First-principles data

* hafnium zirconium vanadium oxide (Hf2ZrV2O10) [R3m, rhombohedral]: vdW-DF (remark: doubtful: it includes the strain energy of another functional's geometry) formation energy from the elements -3.0 eV atom⁻¹
* intermetallic Cu9In2Sn [P-3m1, trigonal]: PET-OMat-S (machine-learned potential) formation energy from the elements 0.0 eV atom⁻¹